First-principles data

| formula | symmetry | system | method | lowest zone-centre optic mode frequency (negative when imaginary) [cm⁻¹] |
|---|---|---|---|---|
| BaPbZr2O6 | Pmm2 | - | MACE-MPA-0 (machine-learned potential) | 40.98 |
| Rb2Sr2Cl3I3 | Pmmm | - | PET-OMat-S (machine-learned potential) | -39.01 |
| MgZnSe2 | P3m1 | - | PET-OMat-S (machine-learned potential) | 53.10 |
| cubic perovskite TlCaF3 | - | with the lattice vectors of CsCaF3 | PET-OMat-S (machine-learned potential) | -44.63 |